DFT results

amorphous multicomponent oxide with In, Ga and Zn cations in a mole ratio of 1:2:1, O atom (neighbours Ga at 1.81 Å (which has 4 O), Zn at 1.95 Å (4 O), In at 2.19 Å (6 O)), defect-free quenched configuration #7, spectral broadening 1 eV, measured ZnO peak used as the energy calibration standard | r2SCAN with a full core hole (remark: not checked against measurements; a learned potential made the glass) | O K-edge XAS peak cross-section (1st of 3 peaks) 0.91 Mb | absolute height of the 2nd of 3 peaks in the oxygen K-edge absorption spectrum 1.23 Mb | O K-edge XANES intensity at the top of peak 3 of 3 (as a cross section) 0.38 Mb
amorphous GaZnO_x (Ga/Zn = 1/2), O atom (neighbours Zn at 1.95 Å (which has 3 O), Zn at 1.99 Å (4 O), Ga at 2.06 Å (5 O), Zn at 2.11 Å (5 O); 2.63 Å from the defect) at an O vacancy (charge +2; the missing O was bonded to 4 Zn; nearest metals Zn at 2.2 Å, Zn at 2.6 Å, Zn at 2.8 Å, Ga at 3.1 Å and Zn at 3.3 Å), spectrum broadened by 1 eV, photon energies calibrated using the experimental ZnO peak | r2SCAN with half a core hole (remark: not checked against measurements; a learned potential made the glass; includes a lasting rearrangement of the glass) | O K-edge XAS peak cross-section (1st of 3 peaks) 1.26 Mb | absolute height of the 2nd of 3 peaks in the oxygen K-edge absorption spectrum 0.83 Mb | O K-edge XANES intensity at the top of peak 3 of 3 (as a cross section) 0.56 Mb
amorphous In-Ga-Zn oxide (In:Ga:Zn = 1:4:1), O atom (neighbours Ga at 1.82 Å (which has 4 O), In at 2.17 Å (6 O), Ga at 2.24 Å (5 O); 3.92 Å from the defect) at an O vacancy (charge +2; the missing O was bonded to 2 Ga and 1 Zn; nearest metals Ga at 2.2 Å, Zn at 2.5 Å, Ga at 2.9 Å, Ga at 3.0 Å and Ga at 3.2 Å), 1 eV broadening, energy scale calibrated to ZnO's measured peak | r2SCAN with a full core hole (remark: not checked against measurements; a learned potential made the glass; includes a lasting rearrangement of the glass) | O K-edge XAS peak cross-section (1st of 4 peaks) 0.71 Mb | absolute height of the 2nd of 4 peaks in the oxygen K-edge absorption spectrum 0.82 Mb | O K-edge XANES intensity at the top of peak 3 of 4 (as a cross section) 1.05 Mb | O K-edge absorption cross section at the 4th of 4 peaks 0.36 Mb
amorphous InZnO_x (In/Zn = 1/1), O atom (neighbours In at 2.12 Å (which has 6 O), In at 2.18 Å (6 O), In at 2.27 Å (6 O), In at 2.45 Å (6 O)), defect-free quenched configuration #5, spectral broadening 1 eV, measured ZnO peak used as the energy calibration standard | r2SCAN with half a core hole (remark: not checked against measurements; a learned potential made the glass) | O K-edge XAS peak cross-section (1st of 3 peaks) 1.54 Mb | absolute height of the 2nd of 3 peaks in the oxygen K-edge absorption spectrum 0.71 Mb | O K-edge XANES intensity at the top of peak 3 of 3 (as a cross section) 0.85 Mb